{"compound": "silanol-terminated SiO2 (α-cristobalite, (101) face) with 4.9 single ≡Si–OH sites per nm²", "system": "surface O atom (bonded to H, and to Al of the adsorbate; accepting an H bond from O; 1.1 Å above the adsorbate-free surface's top heavy atom) beside reacted AlCl (turned into AlClHO (with OH from the slab, on O and Si)), coverage 0.61 per nm²", "method": "HSE06 ΔSCF on r2SCAN+rVV10 geometries", "remark": "its lab check passed, but had no case like this; other products may be lower", "O 1s BE (vs. E_vac of the adsorbate-free surface, one-point calibration to experiment) [eV]": 537.88, "O 1s core-level shift with respect to the substrate line [eV]": -0.07}
{"compound": "the first transition state in the aqueous cleavage of the Si-O bond of Si(OH)-O at a corner of the cage Si4O6, whose other corners bear H (a cluster model of SiO2) by HF", "system": "3 further explicit waters, etchant at 1 mol/L, associative path; at this point: Si-F forms", "method": "B3LYP-D4/C-PCM", "r(Si–O_leaving) [Å]": 1.662, "imaginary frequency magnitude [cm-1]": 183, "length of the partially formed Si-F bond [Å]": 2.339, "angle between the incoming and leaving groups at the reaction center [deg]": 81}
{"compound": "aqueous ligand substitution [AuCl3(H2O)] + Cl⁻ → [AuCl4]⁻ + H2O", "method": "r2SCAN-D4/SMD//B3LYP-D4 with no outer waters", "remark": "the same calculation in ωB97M-V/SMD missed its lab check; the method's mean absolute error on like measurements is 8.8 log units", "base-10 logarithm of the binding constant K at 25 °C": 17.0}
{"compound": "decomposition of surface-bound MoCl2 to surface-bound MoCl and Cl on Mo(110) with 7.1 coadsorbed N atoms per nm²", "system": "1.12 nm² cell", "method": "r2SCAN+rVV10//rev-vdW-DF2", "remark": "this method puts whole depositions too far uphill; the layer rearranges into a higher form than its reference, and a lower one may exist", "energy change of the surface reaction, each species adsorbed on its own [eV]": -0.23}
{"compound": "Ta2Si", "space_group": "I4/mcm, No. 140", "system": "jump of one host Ta atom into a neighboring Ta vacancy, 3.26 Å jump with fractional vector 0.5, 0.17, 0", "method": "r²SCAN", "remark": "not checked against measurements", "migration barrier [eV]": 4.55}
{"compound": "amorphous 2:3:1 indium-gallium-zinc oxide", "system": "Ga atom (bonded to 5 O; 2.93 Å from the defect) at an O vacancy holding two H (charge 0; as two H on metals; the missing O was bonded to 2 In, 1 Ga and 1 Zn; nearest metals In at 1.8 Å, Ga at 2.1 Å, Zn at 2.4 Å, In at 2.4 Å and In at 3.4 Å)", "method": "HSE06 on r2SCAN geometries", "remark": "such values missed their lab check; a learned potential made the glass", "quadrupole interaction constant C_Q of the ⁷¹Ga nucleus [MHz]": 12.9}
{"compound": "bare W(100)", "system": "one impact of a neutral 8 eV He atom, incident along the normal, on a line that passes 0.70 Å from W at the top and 1.57 Å from W 1.5 Å below the top, slab at 0 K", "method": "r2SCAN molecular dynamics", "remark": "not checked against measurements; one trajectory, not a mean", "kinetic energy retained by the reflected helium [eV]": 7.65, "scattered He energy normalized to its incident energy [%]": 95.6, "exit angle of the scattered He from the surface normal [deg]": 60, "total scattering angle of reflected He with respect to the incident beam direction [deg]": 120}
{"compound": "gas-phase reaction AlMe3 → AlMe2 + Me", "method": "CCSD(T)//PBE0-D3(BJ)", "remark": "not checked against measurements", "BDE_298 [kJ/mol]": 344.5}
{"compound": "gas-phase dissociative electron attachment e⁻ + InBr3(NCMe) → InBr2(NCMe)⁻ (as loosely held pieces) + Br", "system": "NCMe: acetonitrile", "method": "PBE0-D3(BJ)//ωB97X-D3(BJ)", "remark": "not checked against measurements", "minimum energy thermochemically required for the reaction at 0 K [eV]": 0.20}
{"compound": "gas-phase reaction [BH2(OtBu)]2 → 2 BH2(OtBu)", "method": "ωB97M(2)//PBE0-D3(BJ)", "remark": "not checked against measurements", "ΔH_diss at 298 K [kJ/mol]": 47.2}
{"compound": "chlorine-covered Si(001) with a (2×1) reconstruction", "system": "reaction BH3(g) + Cl* → BH2* + HCl(g) (exchange with a surface group; the two bonds swap partners) at a surface Ge atom next to Si, 2.36 nm² cell", "method": "transition-state theory on HSE06-D3(BJ)//r2SCAN+rVV10", "remark": "not checked against measurements", "log10 of the gas-surface reaction rate per available site (s⁻¹) at a reactant partial pressure of 1 Torr and 400 °C": -8.2, "log10 of the gas-surface reaction rate per available site (s⁻¹) at a reactant partial pressure of 1 Torr and 600 °C": -5.6, "log10 of the gas-surface reaction rate per available site (s⁻¹) at a reactant partial pressure of 1 Torr and 800 °C": -4.0, "log10 of the gas-surface reaction rate per available site (s⁻¹) at a reactant partial pressure of 1 Torr and 1000 °C": -2.9, "log10 surface reaction rate constant (s⁻¹, from the adsorbed state, 400 °C)": -0.2, "log10 surface reaction rate constant (s⁻¹, from the adsorbed state, 600 °C)": 2.7}
{"compound": "gas-phase dissociative electron attachment e⁻ + LaMe2 → LaMe⁻ + CH3", "method": "B2GP-PLYP-D3(BJ)//ωB97X-D3(BJ)", "remark": "not checked against measurements; spin-contaminated", "minimum energy thermochemically required for the reaction at 0 K [eV]": 1.97}
{"compound": "Ru(0001) with 1 ML of H in fcc sites", "system": "surface Ru atom (bonded to 3 H and 9 Ru, and to N of the adsorbate; 0.3 Å above the adsorbate-free surface's top heavy atom) beside intact adsorbed NO, coverage 0.99 per nm²", "method": "RPBE ΔSCF on r2SCAN+rVV10 geometries", "remark": "a bond of the surface opens", "EB(Ru 3d5/2) (EF = 0, calibrated to one experimental line) [eV]": 280.07, "Ru 3d5/2 core-level shift with respect to the substrate line [eV]": 0.07}
{"compound": "Pca2_1 Hf0.5Zr0.5O2 (110) slab in vacuum (8 cation layers)", "system": "polar axis c, Hf and Zr in alternate planes, with 1 HF taken up on each face per 37 Å² cell", "method": "LDA on r2SCAN+rVV10 geometries", "remark": "not checked against measurements", "surface formation energy (mean of both faces, relative to the crystal and free HF at 0 K) [J m⁻²]": 0.56, "ΔE vs. bulk m-phase (P21/c) and free HF at 0 K [meV per cation]": 203.2, "total energy of the corresponding bulk phase relative to the bulk m-phase (P21/c) [meV per cation]": 43.9, "ΔE_ads per HF vs. the bare slab (exothermic if negative) [eV]": -2.824}
{"compound": "stack of MoSe2, WSe2 and WSe2 (bottom to top) in AbA CaC BcB stacking", "system": "sites lettered from the bottom, anions in capitals, strained to a common lattice", "method": "optB86b-vdW", "remark": "not checked against measurements", "VBM relative to the vacuum level above [eV]": -5.062, "EC − E_vac,top [eV]": -3.927}
{"compound": "low-density amorphous InGaZnO4 (4.75 g/cm³)", "system": "In atom (bonded to 6 O; 2.03 Å from the defect) at an O vacancy (charge +2; the missing O was bonded to 3 In and 1 Ga; nearest metals In at 2.0 Å, Ga at 2.2 Å, In at 2.4 Å, In at 2.8 Å and Zn at 3.5 Å)", "method": "r²SCAN", "remark": "not checked against measurements; a learned potential made the glass; without the cell's charged background, about 0.2 eV higher per unit of positive charge; with the core hole its sign may differ", "initial-state chemical shift of the In 1s binding energy from its mean in the defect-free film [eV]": -0.20, "initial-state In 1s core-level binding energy shift relative to the same atom in the defect-free structure [eV]": 0.05}